{"formula": "Fr₂Na₃I₂Cl₃", "sg": "Cm, no. 8", "xc": "optB86b-vdW", "remark": "doubtful: it includes the strain energy of another functional's geometry", "Fr₂Na₃I₅–Fr₂Na₃Cl₅ mixing energy (C2/m endmembers as reference) [meV/atom]": 14.17}